DFT results

compound  system  theory  remark  infrared intensity (per cell, field normal to the surface) [km/mol]
Q³ α-cristobalite SiO2(101) surface (4.9 SiOH nm⁻²)  band of the antisymmetric deformation of CH3 bonded to N (mixed with the umbrella of CH3 bonded to N; 12 modes per cell) at the reacting site after the step La-O-H* + Hf(NMe2)4 → La-O-Hf(NMe2)3* + HNMe2 (earlier: LaCp3 binds at O-H and loses Cp as CpH, then H2O replaces the grafted group's Cp with OH, releasing CpH (twice)), 1.6 nm² supercell  rev-vdW-DF2  not checked against measurements; other bonds also changed, which the equation doesn't show; the product may have lower forms  19
hydroxylated monoclinic ZrO2(-111), with 4.5 bridging OH per nm²  band of the O-H stretch of hydrogen-bonded OH bonded to two Zr (one mode per cell) at the reacting site before the step O-HfCl3* + H2O → O-HfCl2(OH)* + HCl (earlier: HfCl4 binds at O-H and loses Cl as HCl), 1.3 nm² cell  r2SCAN+rVV10  not checked against measurements  52
Si(110) slab with H atoms on the remaining surface sites  band of the symmetric N-H stretch of NH2 bonded to Si (one mode per cell) at the reacting site after the step NH3(g) → NH2* + H* (at two bonded surface atoms (bare Si and bare Si)), 1.3 nm² supercell  r2SCAN+rVV10  not checked against measurements; the product may have lower forms  1.3
β-phase Si3N4 (0001) surface with areal densities of 6.0 NH2/nm² and 6.0 NH/nm²  band of the Si-N stretch of NH2 bonded to Si (3 modes per cell) at the reacting site before the step N-H* + SiPh(OMe)3 → N-SiPh(OMe)2* + MeOH, 1.5 nm² supercell  r2SCAN+rVV10  not checked against measurements  71